compound & symmetry & system & method & remark & ΔEf [eV/atom] & lab value \\
\hline
TiMoSSe₃ & P3m1 & - & rev-vdW-DF2 & doubtful: it includes the strain energy of another functional's geometry & -0.9 & - \\
HfZr2SnO8 & C222 & - & PBE & - & -2.9 & - \\
CuSn & R-3m & - & PET-OMAD-S (machine-learned potential) & - & 0.1 & - \\
C15 LaPt2 & Fd-3m & - & r2SCAN & - & -1.2 & - \\
TaNbO₄ & Cmmm & - & PBE & doubtful: it includes the strain energy of another functional's geometry & -2.7 & - \\
BaPbZr₂O₆ & P4/mmm & - & PBE & - & -2.9 & - \\
Ta₂Co & I4/mcm & - & PBEsol & - & -0.3 & - \\
Al₄Se₃S & P3m1 & - & PBEsol+D3(BJ) & doubtful: it includes the strain energy of another functional's geometry & -0.7 & - \\
InGaAlN₃ & P3m1 & - & RPBE & doubtful: it includes the strain energy of another functional's geometry & -0.3 & - \\
Ta₂Ti₂Si₃Ge & Pm & - & PET-OMat-S (machine-learned potential) & - & -0.3 & - \\
NbWS3Se & P3m1 & - & r²SCAN+rVV10 & - & -1.0 & - \\
NaCa & P4/mmm & - & SevenNet-0 (machine-learned potential) & - & 0.1 & - \\
Pb2HfZrO6 & P4/mmm & - & revPBE & doubtful: it includes the strain energy of another functional's geometry & -2.4 & - \\
Pt₂Si & P6₃/mmc & - & r2SCAN & - & -0.4 & Pt2Si (I4/mmm): formation enthalpy = -213 kJ/mol (298 K) \\
HfZr₄Ti₃Si₈ & Pm & - & PBE & - & -0.8 & - \\
PbReO3 & P63mc & - & vdW-DF-C09 & - & -1.3 & - \\
W₃MoSe₁₂ & P4/mmm & - & PBEsol & - & 0.2 & - \\
TiN & - & - & PBE & - & -1.7 & formation enthalpy = -338 kJ/mol (cubic, 298 K) \\
Ba₁₀InAl₁₀Sb & Pmm2 & - & r2SCAN & - & -0.5 & - \\
SrPbHf₂O₆ & Amm2 & - & MACE-MPA-0 (machine-learned potential) & - & -3.1 & - \\
HfVS₄ & Pc & - & MACE-MPA-0 (machine-learned potential) & - & -1.0 & - \\
MgZn2O3 & P3m1 & - & PBE & - & -1.8 & - \\
Fe₂CoNi & P2/m & - & LDA & doubtful: it includes the strain energy of another functional's geometry & 0.0 & - \\
WTe₂ & - & nanosheet & PBE & doubtful & -0.1 & - \\